DFT results

Task: estimate the rev-vdW-DF2 result for the CCCH<sub>2</sub>CH<sub>2</sub>CCHCHCH<sub>2</sub> ring adsorbed on Rh(211).
Answer: nearest surface Rh distance from adsorbate C 2.02 Å and largest C-C bond length inside the adsorbate 1.57 Å